Simulation summary

a free-standing (011) film of 8 cation layers cut from polar orthorhombic (Pca21) HfO2, polar axis c, 1×2 cell, with 1 × (OH⁻ added on the positive face and H⁺ added on the negative face) per 74 Å² cell by PBEsol on r²SCAN+rVV10 geometries (remark: not checked against measurements; includes the effect of the field from its faces' net charge; rough, as the bare film leaves this phase) -> energy of reaction of the pristine film with H2O, per charge pair formed on its faces (negative if exothermic) 0.634 eV
isolated slab with 6 metal-atom layers built from bulk ferroelectric Pca21 ZrO2 in the (001) orientation, polar axis [001], coverage of 4 H2O per 27 Å² on each face, with 1 H⁺ per 27 Å² shifted from the positive face to the negative face by PBEsol on r²SCAN+rVV10 geometries (remark: not checked against measurements; rough, as the bare film leaves this phase) -> cumulative H2O adsorption energy per cell on the initially bare film (negative if energetically favoured) -8.903 eV
isolated slab with 6 metal-atom layers built from bulk ferroelectric Pca21 Hf0.5Zr0.5O2 in the (001) orientation, polar axis c, Hf and Zr in alternate planes, with 2 × (O replaced by NH) on each face per 26 Å² cell, faces named by its polarization as cut by PBEsol on r²SCAN+rVV10 geometries (remark: not checked against measurements; the film left that phase as it relaxed, and what it became depends on the search; rough, as the bare film leaves this phase) -> reaction energy ΔE per replacement of O with NH on the pristine film, consuming NH3 and releasing H2O (negative if favourable) 0.829 eV